{"compound": "bare Ru(0001) slab", "system": "reaction [C11H19O2]* + HfCp(NMe2)3 → NMe2* + [C11H19O2]Hf(C5H5)(NMe2)2* (HfCp(NMe2)3 = (cyclopentadienyl)tris(dimethylamido)hafnium) at a full inhibitor layer of 2,2,6,6-tetramethyl-3,5-heptanedione (enol) (bound by Hthd → C11H19O2* + ½ H2; 1.9 per nm²), 1.57 nm² surface unit cell, gas-phase pressure of 10 Pa", "method": "transition-state theory on rev-vdW-DF2//r2SCAN+rVV10", "remark": "not checked against measurements; from a constrained structure, not a true saddle; the final products' energy is unknown; with estimated vibrations", "base-10 logarithm of the per-site net rate in s⁻¹ at 150 °C, assuming no competing reactions": -36.1, "base-10 logarithm of the per-site net rate in s⁻¹ at 250 °C, assuming no competing reactions": -30.5, "base-10 logarithm of the per-site net rate in s⁻¹ at 350 °C, assuming no competing reactions": -26.7}
{"compound": "amorphous Al2O3 with 7.2 OH per 100 Å² of surface", "system": "reaction Mo(CO)6 → Mo(CO)5* + CO at a full inhibitor layer of hexafluoroacetylacetone (enol) (bound by Hhfac + OH* → C5HO2F6* + H2O; 2.7 per nm²), less one molecule per cell,, 1.11 nm² surface unit cell, gas-phase pressure of 10 Pa", "method": "transition-state theory on rev-vdW-DF2//r2SCAN+rVV10", "remark": "not checked against measurements; an unconfirmed saddle; one patch of a glass that a learned potential made; the slab has a lower form; with estimated vibrations", "base-10 logarithm of the per-site net rate in s⁻¹ at 150 °C, assuming no competing reactions": -22.3, "base-10 logarithm of the per-site net rate in s⁻¹ at 250 °C, assuming no competing reactions": -18.1, "base-10 logarithm of the per-site net rate in s⁻¹ at 350 °C, assuming no competing reactions": -15.2}
{"compound": "bare TiN(100)", "system": "reaction [C6H6N]* + Ru(C6H6)(chd) → [C6H6N]Ru(C6H6)* + chd (Ru(C6H6)(chd) = (benzene)(1,3-cyclohexadiene)ruthenium) at a full inhibitor layer of aniline (bound by aniline → C6H6N* + ½ H2; 4.5 per nm²), less one molecule per cell,, 1.78 nm² cell, gas at 10 Pa", "method": "transition-state theory on rev-vdW-DF2//r2SCAN+rVV10", "remark": "not checked against measurements; a spectator ligand has slipped on or left its metal; an unconfirmed saddle; its electronic state is in doubt; the separated products may be too high; with estimated vibrations", "base-10 logarithm of the per-site net rate in s⁻¹ at 150 °C, assuming no competing reactions": -25.0, "base-10 logarithm of the per-site net rate in s⁻¹ at 250 °C, assuming no competing reactions": -20.4, "base-10 logarithm of the per-site net rate in s⁻¹ at 350 °C, assuming no competing reactions": -17.3}
{"compound": "amorphous SiO2 with 4.1 OH per 100 Å² of surface", "system": "reaction O-H* + HfCl4 → O-HfCl3* + HCl at a full inhibitor layer of trimethoxy(propyl)silane (bound by Si(nPr)(OMe)3 + H* → SiC5H13O2* + CH4O; 2.8 per nm²), less one molecule per cell,, 1.45 nm² surface unit cell, gas-phase pressure of 10 Pa", "method": "transition-state theory on r2SCAN+rVV10", "remark": "not checked against measurements; an unconfirmed saddle; one patch of a glass that a learned potential made; the separated products may be too high; the slab has a lower form; with estimated vibrations", "base-10 logarithm of the per-site net rate in s⁻¹ at 150 °C, assuming no competing reactions": 4.2, "base-10 logarithm of the per-site net rate in s⁻¹ at 250 °C, assuming no competing reactions": 4.1, "base-10 logarithm of the per-site net rate in s⁻¹ at 350 °C, assuming no competing reactions": 4.1}
{"compound": "amorphous Si3N4 with 4.3×10¹⁴ cm⁻² NH2 and 4.3×10¹⁴ cm⁻² NH", "system": "reaction N-H* + MoO2Cl2 → N-MoO2Cl* + HCl at a full inhibitor layer of acetic acid (bound by AcOH + NH2* → C2H3O2* + NH3; 4.3 per nm²), less one molecule per cell,, 1.16 nm² surface unit cell, gas-phase pressure of 10 Pa", "method": "transition-state theory on optB88-vdW//r2SCAN+rVV10", "remark": "not checked against measurements; its edge-sharing tetrahedra may be unusually reactive; one patch of a glass that a learned potential made; the slab has a lower form; with estimated vibrations", "base-10 logarithm of the per-site net rate in s⁻¹ at 250 °C, assuming no competing reactions": 0.8, "base-10 logarithm of the per-site net rate in s⁻¹ at 400 °C, assuming no competing reactions": 0.5, "base-10 logarithm of the per-site net rate in s⁻¹ at 550 °C, assuming no competing reactions": 0.3}
{"compound": "Si(110) slab with one H adsorbed on each Si atom of the top layer", "system": "reaction Si-H* + SiMe3(NMe2) → Si-SiMe3* + HNMe2 (SiMe3(NMe2) = (dimethylamino)trimethylsilane), 1.25 nm² surface unit cell, gas-phase pressure of 10 Pa", "method": "transition-state theory on optB88-vdW//r2SCAN+rVV10", "remark": "r2SCAN+rVV10 missed its lab check on sticking probabilities; a higher saddle may lie on the way; the saddle covers only part of the step", "base-10 logarithm of the per-site net rate in s⁻¹ at 150 °C, assuming no competing reactions": -17.9, "base-10 logarithm of the per-site net rate in s⁻¹ at 250 °C, assuming no competing reactions": -15.0, "base-10 logarithm of the per-site net rate in s⁻¹ at 350 °C, assuming no competing reactions": -13.0, "base-10 logarithm of the per-site net rate in s⁻¹ at 450 °C, assuming no competing reactions": -11.5}
{"compound": "native copper oxide modeled as Cu2O(100) with 5.6 bridging OH nm⁻²", "system": "reaction [C4H9S]* + Ru(EtCp)2 → EtCp* + [C4H9S]Ru(EtCp) (Ru(EtCp)2 = bis(ethylcyclopentadienyl)ruthenium) at a full inhibitor layer of butanethiol (bound by BuSH + OH* → C4H9S* + H2O; 5.6 per nm²), 1.43 nm² surface unit cell, gas-phase pressure of 10 Pa", "method": "transition-state theory on r2SCAN+rVV10", "remark": "not checked against measurements; a surface atom is drawn up, over an unknown barrier; an inhibitor lifts off the surface, over an unknown barrier; crowded by its periodic images; from a constrained structure, not a true saddle; the final products' energy is unknown; with estimated vibrations", "base-10 logarithm of the per-site net rate in s⁻¹ at 150 °C, assuming no competing reactions": -67.8, "base-10 logarithm of the per-site net rate in s⁻¹ at 250 °C, assuming no competing reactions": -54.9, "base-10 logarithm of the per-site net rate in s⁻¹ at 350 °C, assuming no competing reactions": -46.2}
{"compound": "bare W(110) slab", "system": "reaction Mo(MeCp)(CO)2(NO) → O* + C8H7MoNO2* (Mo(MeCp)(CO)2(NO) = dicarbonyl(methylcyclopentadienyl)(nitrosyl)molybdenum) at a full inhibitor layer of acetic acid (bound by AcOH → C2H3O2* + ½ H2; 7.4 per nm²), 1.48 nm² surface unit cell, gas-phase pressure of 10 Pa", "method": "transition-state theory on rev-vdW-DF2//r2SCAN+rVV10", "remark": "not checked against measurements; from a constrained structure, not a true saddle; the final products' energy is unknown; the inhibitors move aside, over an unknown barrier; with estimated vibrations", "base-10 logarithm of the per-site net rate in s⁻¹ at 150 °C, assuming no competing reactions": -51.5, "base-10 logarithm of the per-site net rate in s⁻¹ at 250 °C, assuming no competing reactions": -42.6, "base-10 logarithm of the per-site net rate in s⁻¹ at 350 °C, assuming no competing reactions": -36.6}
{"compound": "amorphous HfO2 with 6.7 OH per 100 Å² of surface", "system": "reaction [C2H5O]* + HfI4 → I* + [C2H5O]HfI3 at a full inhibitor layer of ethanol (bound by EtOH + OH* → C2H5O* + H2O; 5.9 per nm²), less one molecule per cell,, 1.19 nm² surface unit cell, gas-phase pressure of 10 Pa", "method": "transition-state theory on HSE06-D3(BJ)//r2SCAN+rVV10", "remark": "not checked against measurements; a lower path may exist; from a constrained structure, not a true saddle; in the adsorbed product the ligand only bridges to the surface; one patch of a glass that a learned potential made; the top may be a constrained point on the way into the layer; with estimated vibrations", "base-10 logarithm of the per-site net rate in s⁻¹ at 150 °C, assuming no competing reactions": 3.6, "base-10 logarithm of the per-site net rate in s⁻¹ at 250 °C, assuming no competing reactions": 2.7, "base-10 logarithm of the per-site net rate in s⁻¹ at 350 °C, assuming no competing reactions": 1.9}
{"compound": "bare Mo(110) slab", "system": "reaction MoOCl4 → MoOCl3* + Cl* at a full inhibitor layer of butylphosphonic acid (bound by BuPO3H2 → PC4H10O3* + ½ H2; 5.9 per nm²), 1.54 nm² surface unit cell, gas-phase pressure of 10 Pa", "method": "transition-state theory on optB88-vdW//r2SCAN+rVV10", "remark": "not checked against measurements; each molecule is taken to wait as the bound ion; from a constrained structure, not a true saddle; the adsorbed precursor is ionized, so this holds only at about one per cell; the final products' energy is unknown; with estimated vibrations", "base-10 logarithm of the per-site net rate in s⁻¹ at 250 °C, assuming no competing reactions": -57.9, "base-10 logarithm of the per-site net rate in s⁻¹ at 400 °C, assuming no competing reactions": -42.5, "base-10 logarithm of the per-site net rate in s⁻¹ at 550 °C, assuming no competing reactions": -34.5}
{"compound": "bare Cu(111) slab", "system": "reaction PhSH → SH* + C6H5* (PhSH = benzenethiol), 0.88 nm² surface unit cell, gas-phase pressure of 10 Pa", "method": "transition-state theory on optB88-vdW//r2SCAN+rVV10", "remark": "r2SCAN+rVV10 missed its lab check on sticking probabilities; the product can fall back, so it assumes a further step that takes 1 s; with estimated vibrations", "base-10 logarithm of the per-site net rate in s⁻¹ at 150 °C, assuming no competing reactions": -4.1, "base-10 logarithm of the per-site net rate in s⁻¹ at 250 °C, assuming no competing reactions": -5.9, "base-10 logarithm of the per-site net rate in s⁻¹ at 350 °C, assuming no competing reactions": -7.2, "base-10 logarithm of the per-site net rate in s⁻¹ at 450 °C, assuming no competing reactions": -8.1}
{"compound": "hydroxylated monoclinic ZrO2(-111), with 4.5 bridging OH per nm²", "system": "reaction MoCl5 → MoCl4* + Cl* at a full inhibitor layer of (dimethylamino)trimethylsilane (bound by SiMe3(NMe2) + H* → SiC3H9* + C2H7N; 3.0 per nm²), 1.33 nm² cell, gas at 10 Pa", "method": "transition-state theory on rev-vdW-DF2//r2SCAN+rVV10", "remark": "not checked against measurements; from a constrained structure, not a true saddle; in the adsorbed product the ligand only bridges to the surface; the product can fall back, so it assumes a further step that takes 1 s; the top may be a constrained point on the way into the layer; with estimated vibrations", "base-10 logarithm of the per-site net rate in s⁻¹ at 250 °C, assuming no competing reactions": -16.7, "base-10 logarithm of the per-site net rate in s⁻¹ at 400 °C, assuming no competing reactions": -16.1, "base-10 logarithm of the per-site net rate in s⁻¹ at 550 °C, assuming no competing reactions": -15.7}